At the hybrid DFT (HSE06) level, In2CS [I-42d] shows a calculated band gap of 1.4 eV.